First-principles data

Within BEEF-vdW (VASP, free layers: 2, layers: 4), oxygen on a monolayer of Re on Ru(0001) at -2% strain is found to have an adsorption energy of oxygen at a coverage of 1/4 ML of -3.01 eV, a differential Ead of O (θ from 1/4 to 1/2 ML) of -2.96 eV, a Δφ(θ = 1/4 ML) of 0.14 eV and an O–surface stretching frequency at 1/4 ML of 542 cm^-1. O on Tc(0001) was studied in r2SCAN (our DFT code), where its adsorption energy of oxygen at a coverage of 1/4 ML equals -3.75 eV, its differential Ead of O (θ from 1/4 to 1/2 ML) equals -3.59 eV, its Δφ(θ = 1/4 ML) equals 0.20 eV and its O–surface stretching frequency at 1/4 ML equals 524 cm^-1. chemisorbed O on 1 ML Pd/Pt(111) strained by -4.8% was studied in PET-MAD (a learned potential), where its adsorption energy of oxygen at a coverage of 1/4 ML equals -2.12 eV, its differential Ead of O (θ from 1/4 to 1/2 ML) equals -1.20 eV, its differential O adsorption energy from 1/2 to 1 ML equals 0.427 eV and its O–surface stretching frequency at 1/4 ML equals 502 cm^-1. Within PET-MAD (a learned potential), O* on the V(110)-supported Ni monolayer with -4% applied strain is found to have an adsorption energy of oxygen at a coverage of 1/4 ML of -3.20 eV, a differential Ead of O (θ from 1/4 to 1/2 ML) of -2.07 eV, a differential O adsorption energy from 1/2 to 1 ML of -1.10 eV and an O–surface stretching frequency at 1/4 ML of 268 cm^-1. Within BEEF-vdW (Quantum ESPRESSO), O/Ir(111) at -5% strain is found to have an adsorption energy of oxygen at a coverage of 1/4 ML of -1.35 eV, a differential Ead of O (θ from 1/4 to 1/2 ML) of -0.811 eV, a Δφ(θ = 1/4 ML) of 0.53 eV and an O–surface stretching frequency at 1/4 ML of 514 cm^-1. O/Ru(1 ML)/Cu/Ag(111) (ε = -4.5%) was studied in PET-MAD (a learned potential), where its adsorption energy of oxygen at a coverage of 1/4 ML equals -4.44 eV, its differential Ead of O (θ from 1/4 to 1/2 ML) equals -3.97 eV, its differential O adsorption energy from 1/2 to 1 ML equals -3.06 eV and its O–surface stretching frequency at 1/4 ML equals 492 cm^-1. oxygen on Ti(0001) was studied in BEEF-vdW (VASP), where its adsorption energy of oxygen at a coverage of 1/4 ML equals -5.74 eV, its Δφ(θ = 1/4 ML) equals -0.04 eV and its O–surface stretching frequency at 1/4 ML equals 452 cm^-1. Within the mean of r2SCAN and BEEF-vdW, oxygen on a monolayer of Tc on Mo(110) is found to have an adsorption energy of oxygen at a coverage of 1/4 ML of -3.72 eV, a differential Ead of O (θ from 1/4 to 1/2 ML) of -3.05 eV, a differential O adsorption energy from 1/2 to 1 ML of -2.79 eV, a Δφ(θ = 1/4 ML) of 0.41 eV, an O–surface stretching frequency at 1/4 ML of 479 cm^-1 and an energy to exchange the top two layers with adsorbed oxygen of -0.070 eV atom⁻¹. Within PET-MAD (a learned potential), atomic oxygen on the Ir monolayer supported on Pd(111) is found to have an adsorption energy of oxygen at a coverage of 1/4 ML of -3.59 eV, a differential Ead of O (θ from 1/4 to 1/2 ML) of -2.87 eV, a differential O adsorption energy from 1/2 to 1 ML of -1.56 eV and an O–surface stretching frequency at 1/4 ML of 491 cm^-1. Within PET-MAD (a learned potential), oxygen on a monolayer of Pt on Ir on Pt(111) at -2.2% strain is found to have an adsorption energy of oxygen at a coverage of 1/4 ML of -2.02 eV, a differential Ead of O (θ from 1/4 to 1/2 ML) of -1.28 eV, a differential O adsorption energy from 1/2 to 1 ML of 0.015 eV and an O–surface stretching frequency at 1/4 ML of 480 cm^-1. O/Cu(111) at +1.5% strain was studied in PET-MAD (a learned potential), where its adsorption energy of oxygen at a coverage of 1/4 ML equals -2.78 eV, its differential Ead of O (θ from 1/4 to 1/2 ML) equals -1.47 eV, its differential O adsorption energy from 1/2 to 1 ML equals 0.266 eV and its O–surface stretching frequency at 1/4 ML equals 458 cm^-1. Within PET-MAD (a learned potential), chemisorbed O on 1 ML Mg/Ti(0001) strained by -2.5% is found to have an adsorption energy of oxygen at a coverage of 1/4 ML of -5.00 eV, a differential Ead of O (θ from 1/4 to 1/2 ML) of -4.73 eV, a differential O adsorption energy from 1/2 to 1 ML of -2.99 eV and an O–surface stretching frequency at 1/4 ML of 426 cm^-1.